Computed values

vdW-DF-cx gives TiTaGaAl intermetallic (Pmmm) (remark: without LO-TO splitting) a highest optical phonon frequency at Γ of 333 cm⁻¹.